Simulation summary

At the r2SCAN level, the Mössbauer hyperfine parameters of 193Ir in Mg6IrPt5 [Cmmm] shows an isomer shift against Ir metal (Ir) of -0.33 mm/s.

According to r2SCAN, the Mössbauer hyperfine parameters of 193Ir in EuIr3Ge7 [R-3c] has an isomer shift against Ir metal (Ir) of -0.27 mm/s.

According to r2SCAN, the 193Ir Mössbauer spectrum of CoRhIrPt [P4mm] has an isomer shift against Ir metal (Ir) of 0.60 mm/s.

At the r2SCAN level, the Mössbauer hyperfine parameters of 193Ir in Sc2IrAl3 [P6_3/mmc] shows an isomer shift against Ir metal (Ir) of 0.50 mm/s.

At the r2SCAN level, the Mössbauer hyperfine parameters of 193Ir in SrTaNbIr2 [I-4m2] shows an isomer shift against Ir metal (Ir) of 2.79 mm/s.

At the r2SCAN+rVV10 level, the Mössbauer hyperfine parameters of 193Ir in Ti2IrS6 [C2/m] shows an isomer shift against Ir metal (Ir) of -0.62 mm/s.

According to r2SCAN, the Mössbauer hyperfine parameters of 193Ir in Mn2Fe2NiIrGa2 [P-4m2] has an isomer shift against Ir metal (Ir) of 0.09 mm/s.

According to r2SCAN+rVV10, the Mössbauer hyperfine parameters of 193Ir in RbNaIrCl6 [P312] has an isomer shift against Ir metal (Ir) of -1.09 mm/s.